First-principles data

- bixbyite indium oxide, In-site Ni, S6-symmetric In site, charge -1, 2 unpaired electrons: DFT-PBEsol separation between the nickel atom and each of its 6 nearest oxygen atoms 2.11 Å, Ni–O stretching force constant for the 6 nearest O neighbors 0.9 eV/Å²